Calculated properties

At the PBE+D3 level, the (11-20) surface of Al3PAs2 (space group P3m1) (4.0 Å film) shows an ionization potential of 5.62 eV.

According to PBEsol+D3, the CdO(001) surface (space group P4₂/mnm, No. 136) (t_film = 7.2 Å) has an ionization potential of 5.52 eV.

According to WC, the (110) surface of In4Se3 (space group Pnnm) (9.3 Å film) has an ionization potential of 4.61 eV.

According to MS2, the w-BN(101̄0) surface (space group P6₃mc, No. 186) (t_film = 8.8 Å) has an ionization potential of 6.47 eV.

According to DFT-LDA, a two-dimensional (2D) nanosheet of TiSnF₈ (space group Cmmm, No. 65) (2 ML) has an ionization potential of 10.82 eV.

According to PBE+D3, a two-dimensional (2D) nanosheet of 1T-SnSe₂ (space group P3̄m1, No. 164) (1L nanosheet) has an ionization potential of 6.12 eV.

At the GGA-PBE level, the Bi₂O₂Se(101) surface (space group I4/mmm, No. 139) (t_film = 3.7 Å) shows an ionization potential of 5.15 eV. Experiment gives Bi2O2Se (I4/mmm) an ionisation energy of 5.1 eV (n-type, valence band level).

According to HSE06@PBE, a sheet of Mo2SSe3 (space group Cm) (1 layer) (remark: doubtful) has an ionization potential of 5.37 eV.

At the PW91 level, the (11-20) surface of CuPt-ordered In2PAs (space group R3m) (8.5 Å film) shows an ionization potential of 5.10 eV.

At the GGA-PBEsol level, the Ga₃P₂As(112̄0) surface (space group P3m1, No. 156) (t_film = 5.8 Å) shows an ionization potential of 5.26 eV.

According to RPBE+D3, the (11-20) surface of InGaNAs (space group P3m1) (3.7 Å film) has an ionization potential of 4.89 eV.

At the PBE+D3 level, the GaAlO₃(0001) surface (space group R3̄, No. 148) (t_film = 17.9 Å) shows an ionization potential of 6.62 eV.

According to GGA-PBEsol, the (0001) surface of α-quartz GeO2 (space group P3221) (5.7 Å film) has an ionization potential of 8.15 eV.

According to PBEsol+D3, a sheet of BiSbTe3 (space group P2/m) (1 layer) has an ionization potential of 5.15 eV.

According to DFT-LDA, a two-dimensional (2D) nanosheet of Sn₃SSe₅ (space group P31m, No. 157) (1L nanosheet) (remark: doubtful) has an ionization potential of 6.34 eV.

At the GGA-PBEsol level, a sheet of Al6Te3SeS2 (remark: doubtful) shows an ionization potential of 4.95 eV.